Simulation summary

Compound, Symmetry, Functional, Calculated band gap [eV]
tetragonal Ba4CaZr5O15, No. 123, DFT (r2SCAN), 3.70
rhombohedral UO2F2, No. 166, hybrid DFT (HSE06), 5.00
triclinic AgBr2Cl5, No. 1, hybrid DFT (HSE06), 2.54
triclinic LuMoO4Cl, No. 2, hybrid DFT (HSE06), 4.11
orthorhombic RbSr2USe5, No. 71, hybrid DFT (HSE06), 1.49
hexagonal Ti4InSiC2, No. 187, DFT (r2SCAN), 0.00
monoclinic LiCrP2O7, No. 5, r2SCAN+U, 3.50
orthorhombic BaAgScSe3, No. 62, hybrid DFT (HSE06), 1.57
Ag2Pd3Se6, C2/m, DFT (r2SCAN), 0.00
CuHgH2F8, P-1, hybrid DFT (HSE06), 0.00
triclinic C8H5ClN4, No. 2, hybrid DFT (HSE06), 3.89
rhombohedral C12H24Al2F12N24Zn3, No. 148, r2SCAN+rVV10, 4.57
Ca3In2Ga2, C2/m, DFT (r2SCAN), 0.00
monoclinic Ba4Ir2Ga3, No. 12, DFT (r2SCAN), 0.00
SrRuO4Cl, P-1, hybrid DFT (HSE06), 1.57
monoclinic MgAg8Ga2, No. 12, DFT (r2SCAN), 0.00
hexagonal Sr3AsP2, No. 189, hybrid DFT (HSE06), 1.07
rhombohedral Pb4Gd3BiO14, No. 166, hybrid DFT (HSE06), 2.42
Fr2SeBr4Cl2, I4/mmm, hybrid DFT (HSE06), 2.61
orthorhombic Ba4BiAsO, No. 63, hybrid DFT (HSE06), 1.14
YAuSnTe3, P21/m, hybrid DFT (HSE06), 0.91
Al2AsP, I-42d, hybrid DFT (HSE06), 2.15
Cs3Bi2, C2/c, hybrid DFT (HSE06), 0.13
cubic Co2AuTe4, No. 227, hybrid DFT (HSE06), 0.00
monoclinic Ba3Rh2Bi4, No. 12, r2SCAN+rVV10, 0.00
MnAuCl4, C2/c, r2SCAN+U+rVV10, 0.18
K3Al2(AsO4)3, Pna21, hybrid DFT (HSE06), 5.37
K5CmO5, C2/m, hybrid DFT (HSE06), 1.57
monoclinic Nb3Pt4Ga2, No. 12, DFT (r2SCAN), 0.00
triclinic C7H8N2O4, No. 2, hybrid DFT (HSE06), 3.72
monoclinic C2H8ClNS, No. 14, hybrid DFT (HSE06), 5.99
monoclinic Na3ReO4(OH)2, No. 11, hybrid DFT (HSE06), 4.30